crystal & symmetry & system & theory & remark & result \\
\hline
K4Na2SbAs & P-6m2 & at 300 K & r2SCAN+rVV10 & - & cubic forces at classical thermal displacements percent of harmonic 23; four phonon percent of heat carrying phonons scattering 10; tunnelling percent of conductivity 15 \\
Ba3CaGe2O8 & P-3m1 & electrons & r2SCAN with spin–orbit coupling & - & highest power factor over relaxation time (300 K) 2.7 ×10¹⁰ W/(m K² s); highest power factor over relaxation time (600 K) 7.3 ×10¹⁰ W/(m K² s); highest power factor over relaxation time (900 K) 13 ×10¹⁰ W/(m K² s) \\
ZnBaGeSe$_{4}$ & No. 40 & - & r2SCAN and r2SCAN+rVV10 & signs depend on the cell's orientation & ions' part of the Pockels coefficient (r42) 0.89 pm/V; ions' part of the Pockels coefficient (r51) -0.93 pm/V; ions' part of the Pockels coefficient (r23) 0.03 pm/V; ions' part of the Pockels coefficient (r13) -0.06 pm/V; ions' part of the Pockels coefficient (r33) 0.18 pm/V \\
TlDyTe2 & R-3m & - & DFT-HSE06 & - & undoped Seebeck coefficient (a, 600 K) 14 μV/K; undoped Seebeck coefficient (a, 900 K) -29 μV/K; undoped Seebeck coefficient (c, 600 K) 779 μV/K; undoped Seebeck coefficient (c, 900 K) 546 μV/K \\
B27 TiSi & - & electron carriers & HSE06 with spin–orbit coupling & - & highest power factor over relaxation time (300 K) 6.9 ×10¹⁰ W/(m K² s); highest power factor over relaxation time (600 K) 18 ×10¹⁰ W/(m K² s); highest power factor over relaxation time (900 K) 21 ×10¹⁰ W/(m K² s) \\
AlCd$_{2}$AgO$_{4}$ & No. 121 & - & HSE06 with spin–orbit coupling & - & undoped conductivity over relaxation time (a, 900 K) 0.0037 ×10¹⁸ per Ω m s; undoped conductivity over relaxation time (c, 900 K) 0.0032 ×10¹⁸ per Ω m s \\
alpha-Sn$_{2}$P$_{2}$O$_{7}$ & - & - & DFT-r2SCAN & - & bulk modulus 22 GPa \\
wolframite-type GaTaO4 & P2/c & - & DFT-r2SCAN & - & mean linear thermal expansion at 300 K 5.0 ppm/K; mean linear thermal expansion from 300 to 1000 K 6.4 ppm/K; fully quasi harmonic thermal expansion at 300 K 5.1 ppm/K; mean Gruneisen parameter at 300 K 1.13; thermal pressure at 300 K 3.3 MPa/K; zero point swelling 0.64 % of volume \\
IrNa$_{3}$H$_{6}$ & No. 62 & - & DFT-r2SCAN & - & electronic permittivity 3.14; ionic permittivity 4.48; refractive index 1.77; birefringence 0.031; reflectance below the gap 0.078; electronic polarisability 11.5 Å³ per formula unit \\
Ca3TeO6 & P21/c & electrons & r2SCAN with spin–orbit coupling & - & highest power factor over relaxation time (with a coefficient of at least 100 microvolt per K, 300 K) 4.2 ×10¹⁰ W/(m K² s); highest power factor over relaxation time (with a coefficient of at least 100 microvolt per K, 600 K) 18 ×10¹⁰ W/(m K² s) \\
CrSiS$_{3}$ & No. 148 & - & DFT-HSE06 & - & electronic permittivity 6.86; refractive index 2.62; birefringence 0.637; reflectance below the gap 0.200; electronic polarisability 14.9 Å³ per formula unit \\
Zn$_{2}$SrAs$_{2}$ & No. 164 & - & DFT-HSE06 & - & electronic permittivity 10.1; refractive index 3.18; birefringence 0.120; reflectance below the gap 0.272; electronic polarisability 20.1 Å³ per formula unit \\
Sr$_{2}$Sc$_{2}$B$_{4}$O$_{11}$ & No. 2 & mobile holes (h⁺) & r2SCAN with spin–orbit coupling & - & highest power factor over relaxation time (300 K) 6.7 ×10¹⁰ W/(m K² s); highest power factor over relaxation time (600 K) 9.6 ×10¹⁰ W/(m K² s); highest power factor over relaxation time (900 K) 11 ×10¹⁰ W/(m K² s) \\
MnZnTeO$_{6}$ & No. 163 & temp. 600 K & r2SCAN+U & - & median free path (heat carriers) 14 nm; median speed (heat carriers) 3.4 km/s; median lifetime (heat carriers) 3.9 ps \\
Mg$_{4}$B$_{6}$O$_{12}$S & No. 217 & temp. 600 K & DFT-r2SCAN & - & median free path (heat carriers) 51 nm; median speed (heat carriers) 4.7 km/s; median lifetime (heat carriers) 7.8 ps \\
Bi$_{2}$BaB$_{4}$O$_{10}$ & No. 14 & - & DFT-r2SCAN & without LO-TO splitting & highest zone-center phonon 1364 cm-1 \\